DFT results

formula & space group & case & theory & remark & ionization potential (IP) [eV] \\
\hline
BaMnAs2O8 & C2/m & (100) surface, 8.1 Å film & HISS & not the ground state & 8.1 \\
TaIrO4(100) & C2/m & t_film = 17.8 Å & r2SCAN meta-GGA & - & 6.5 \\
indium(II) telluride & R-3m & 2D sheet, 3 ML & optB86b-vdW & - & 5.1 \\
KIrS2(11-20) & R-3m & t_film = 7.4 Å & DFT-LDA & - & 3.8 \\